Computed values

C10H13ClN4O5S2 [#2] / r2SCAN+rVV10 / energy above the convex hull: 270 meV atom⁻¹ / cohesive energy (E_coh): 4.56 eV/atom / mass density: 1.75 g/cm³